First-principles data

We ran ωB97M-V//ωB97X-D3(BJ) on the gas-phase dissociation InH2(NEtMe)⁻ → InH(NEtMe) + H⁻ (remark: not checked against measurements) and found that its dissociation energy (T = 0 K) is 2.76 eV.
We ran B3LYP-D4/C-PCM on the H2O2-induced oxidation in water of the Ge–Si linkage in a GeH(SiH3)(OH)–SiH3 cluster representing SiGe (microsolvated by 3 additional H2O, c(etchant) = 1 mol/L, oxidation in multiple steps) (remark: this method missed its lab check; ωB97M-V's barriers for Ge and SiGe are far above those from measured etch rates) and found that its ΔG(lower → upper point) at T = 25 °C using the barrier-determining pair from ωB97M-V is 86.0 kJ mol⁻¹.
When W on a lattice site in α-Ti is calculated with RPBE (remark: the same calculation in PBEsol missed its lab check), the V_rel is -2.4 Å³, the slope of the defect formation energy versus biaxial strain in the (001) plane (tensile positive) is 30 meV/%, the rate of change of the formation energy with uniaxial-stress tensile strain along [100], lowest value over orientations is -16 meV/% and the strain sensitivity of the defect formation energy under [100] uniaxial tensile stress, signed maximum over orientations is 22 meV/%.
When the gas-phase dissociative electron attachment e⁻ + HfCp(NH2)2 → Hf(NH2)2 + Cp⁻ is calculated with B2GP-PLYP-D3(BJ)//ωB97X-D3(BJ) (remark: not checked against measurements; the spin-orbit correction may lower a closed shell slightly too much), the thermodynamic threshold energy at 0 K is 2.57 eV.
We ran LC-ωPBE-D3(BJ)/SMD//B3LYP-D4 on the aqueous oxidation of the Si-Si bond of Si(OH)3-SiH3 (a cluster model of silicon) by H2O2 with NH3 (3 further explicit waters, etchant at 1 mol/L, its parts already together, multistep oxidation) (remark: this method missed its lab check) and found that its ΔG(separated reactants → reactant complex) at 25 °C is 27.5 kJ mol⁻¹, its relative Gibbs energy of TS1 (Si-O formation, 25 °C, separated reactants taken as zero) is 50.1 kJ mol⁻¹, its ΔG(separated reactants → intermediate adduct) at 25 °C is 38.5 kJ mol⁻¹, its G_rel of TS2 (Si–O formation + Si–Si scission + O–O scission + H transfer, 25 °C, zero at isolated reactants) is 77.9 kJ mol⁻¹ and its ΔGPC relative to isolated reactants (T = 25 °C) is -514.6 kJ mol⁻¹.
When polar orthorhombic (Pca21) HfO2 ((111) film at -2% biaxial strain, uniform polarization reversal through the tetragonal structure) is calculated with r²SCAN+rVV10 (remark: not checked against measurements), the activation barrier for ferroelectric switching is 70.5 meV per formula unit, the Ps along c (ΔP/2) is 57.9 μC/cm2 and the OOP spontaneous polarization is 34.6 μC/cm2.
We ran LAK on r²SCAN geometries on a Zn atom (bonded to 4 O at 1.97 to 2.00 Å) in a-Ga-Zn-O (cation ratio Ga:Zn = 1:5) (quenched sample no. 1, free of defects) (remark: such values missed their lab check; a learned potential made the glass) and found that its ⁶⁷Zn quadrupolar coupling constant C_Q is 11.3 MHz.
We ran ωB97X-D3(BJ) on gaseous SrI⁺ (singlet, cation of: strontium monoiodide) and found that its charge on the Sr atom from Hirshfeld population analysis (HPA) is 1.25 e and its charge on the I atom from Hirshfeld population analysis (HPA) is -0.25 e.
We ran r²SCAN+rVV10 on the reaction SiH2* → SiH* + H* (decomposition of an adsorbed fragment; the group's H moves to a surface Ge atom that is two bonds from its site) bridging the two atoms of one dimer (Ge and Sn) on otherwise clean Ge(001)-2×1 (2.56 nm² cell) (remark: the surface rearranged as it relaxed) and found that its transition-state interatomic distance of the H–Ge bond made in the reaction is 1.88 Å, its TS bond length of the Si–H bond that is cleaved is 1.72 Å and its lower bound on the imaginary frequency of the transition state is 125 cm^-1.
We ran LAK on r²SCAN geometries on an In atom (bonded to 6 O; 2.72 Å from the defect) at an O vacancy holding two H (charge +2; as one H on metal and a hydroxyl; the missing O was bonded to 2 In and 1 Ga; nearest metals Ga at 1.8 Å, In at 2.3 Å, In at 2.4 Å, Ga at 3.2 Å and In at 3.4 Å) in amorphous InGaZnO4 of low density (5.24 g/cm³) (remark: such values missed their lab check, which had only other elements; a learned potential made the glass) and found that its ¹¹⁵In NQCC (C_Q) is -269 MHz.
When Si3Ge in the P-4m2 structure with 0.694% substitution of Si by P (dopant density 2.5×10²⁰ cm⁻³) (ordered alloy, periodic array of neutral dopants, site beside 4 Si, at the undoped r2SCAN lattice, site symmetry -42m, no spin-orbit coupling) is calculated with LAK on r²SCAN geometries (remark: not checked against measurements; another form is close in energy, and other methods may prefer it; the sampled k-points may miss some valleys), the height of the Fermi level above the conduction band bottom is 0.225 eV.
When zinc blende GaN doped with 4.17% In on the cation sites (stress-free, Ga46In2N48 SQS supercell, one configuration) is calculated with DFT (PBEsol) (remark: not checked against measurements), the energy relative to the wurtzite phase is 11.7 meV per formula unit.
We ran ωB97M-V/SMD//B3LYP-D4 on SiCl(OH)2–NHSiH3 in aqueous solution (before the bond indicated by the dash is attacked) and found that its Wiberg bond order between the central Si and the leaving N is 0.81, its intrinsic atomic orbital partial charge on the central silicon atom is 1.75 e, its leaving N atom charge (IAO) is -1.21 e, its HOMO eigenvalue is -10.104 eV and its orbital energy of the possibly diffuse LUMO is 0.615 eV.
When a Ga atom (bonded to 4 O; to 5 O without the defect; 2.82 Å from the defect) at an O vacancy holding one H (charge -1; as H on metal; the missing O was bonded to 3 In; nearest metals In at 1.7 Å, In at 2.1 Å, In at 2.3 Å, Ga at 3.0 Å and Zn at 3.1 Å) in a-InGaZnO (In:Ga:Zn = 4:2:3) is calculated with LAK on r²SCAN geometries (remark: such values missed their lab check; a learned potential made the glass; it may ionize in a larger cell; metals trap two of the electrons, and in HSE06 such forms are almost never as stable as charge +1; the sign means little, as η is near 1), the ⁷¹Ga quadrupole coupling C_Q (eQV_zz/h) is 11.9 MHz.
When a parallel-plate capacitor of wurtzite-type Al0.67Sc0.33N(0001) with both Pt(111) plates grounded (8 cation planes thick, ordered alloy with zigzag chains of the rarer cation, fcc Pt strained to fit the film, single domain, with 1 N added for each outermost cation at its top interface, polarized away from the top interface, planes counted from the interface that the polarization points away from) is calculated with r²SCAN+rVV10 (remark: not checked against measurements; an interface reacted), the N(EF) in cation plane 7 is 0.012 per eV per cation and the N(EF) in cation plane 8 is 0.019 per eV per cation.
When an O atom (bonded to 3 In; 3.31 Å from the defect) at interstitial H (charge +1; as a hydroxyl; nearest metals In at 2.7 Å, In at 2.7 Å, In at 2.7 Å, In at 2.8 Å and In at 2.9 Å) in amorphous In2O3 is calculated with LAK on r²SCAN geometries (remark: such values missed their lab check; a learned potential made the glass), the oxygen-17 quadrupolar coupling C_Q is 4.77 MHz.
We ran r²SCAN+rVV10 on P21/c Hf0.5Zr0.5O2 with 6.25% of the cations replaced by Er, charge-balanced by O vacancies at 1.56% site concentration (stress-free, Hf15Zr15Er2O63 SQS supercell, one configuration) and found that its mean Bader charge on Er atoms is 2.21 e, its mean Bader charge on Hf atoms is 2.72 e, its mean Bader charge on Zr atoms is 2.68 e and its mean Bader charge on O atoms is -1.35 e.
We ran DFT (r2SCAN) on a W-on-Al substitution in monoclinic Al7InN8 in Cm, monoclinic (ordered-alloy cell, site 4b, N coordination number 4, mean interatomic distance to these N atoms 1.90 Å) (remark: the spin is unsure) and found that its N_unpaired (q = +3) is 0.0, its N_unpaired (q = +2) is 1, its N_unpaired (q = +1) is 2, its W site-projected magnetic moment inside the PAW augmentation sphere, defect charge +2 is 0.77 Bohr magnetons and its W site-projected magnetic moment inside the PAW augmentation sphere, defect charge +1 is 1.56 Bohr magnetons.
We ran r²SCAN+rVV10 on the etch step (*Si)GeCl3 → *SiCl + GeCl2(g) (GeCl2 leaving; once the site has reacted with 2 HCl) on Si0.5Ge0.5(100)-(2×1):Cl (one Cl per dimer atom) (cleaving the 2.16 and 2.45 Å bonds of the Ge initially bound to Cl (2.15, 2.16, 2.16 Å) and Si (2.45 Å), 1.22 nm² slab cell) (remark: includes the strain of a crowded layer; one random arrangement of the alloy; so low a frequency is only rough) and found that its lower bound on the imaginary frequency of the transition state is 36 cm^-1.
When cation-codoped polar orthorhombic HfO2 containing Lu (6.25% of cation sites) and Nb (6.25% of cation sites) (zero external stress, one Hf28Lu2Nb2O64 SQS supercell, one domain, index 1 for the long axis and 3 for the polar axis, pointing along P relative to fluorite) is calculated with DFT (LDA) (remark: not checked against measurements), the d33 is -2.5 pm/V, the d31 is -1.7 pm/V, the d32 is -1.8 pm/V, the d15 is -1.7 pm/V, the d24 is 8.0 pm/V and the d33,f piezo coefficient of a clamped thin film (c-axis direction) is -3.72 pm/V.
We ran transition-state theory on optB88-vdW//r²SCAN+rVV10 on the reaction [C4H7O]* + Mo(NtBu)2(NMe2)2 → NMe2* + [C4H7O]Mo(NtBu)2(NMe2)* (Mo(NtBu)2(NMe2)2 = bis(tert-butylimido)bis(dimethylamido)molybdenum) at a full inhibitor layer of butanal (bound by butanal → C4H7O* + ½ H2; 5.9 per nm²), less one molecule per cell, on clean molybdenum (110) surface (surface cell area 1.54 nm², p = 10 Pa) (remark: not checked against measurements; from a constrained structure, not a true saddle; with estimated vibrations) and found that its log10 of the rate constant from the adsorbed state in s⁻¹ at 250 °C is -42.4.
We ran HSE06 on r²SCAN+rVV10 geometries on scandium-doped wurtzite AlN (50% of cation sites) (stress-free, one Al24Sc24N48 SQS, homogeneous ferroelectric reversal along the path through the layered-hexagonal nonpolar reference) (remark: not checked against measurements) and found that its activation barrier for ferroelectric switching is 16.5 meV per formula unit.
When CHCHCCH on the Co/Si-terminated (110) surface of CoSi2 is calculated with RPBE//rev-vdW-DF2 (remark: the same calculation in rev-vdW-DF2 missed its lab check), the energy of formation from CH4(g) and H2(g) is 5.56 eV.
We ran PBEsol on HSE06 geometries on a Cr-on-Si substitution in beta-Si3N4 (charge +1, spin 1/2, about Cs symmetry, nucleus: Si with 4 N at 1.72 to 1.76 Å, 3.11 Å from the atom with the most spin, mean of 2 alike) (remark: the isotropic part lacks core polarization) and found that its A_iso(²⁹Si) is -0.88 MHz and its ²⁹Si anisotropic hyperfine parameter b (with A∥ = a + 2b) is -0.49 MHz.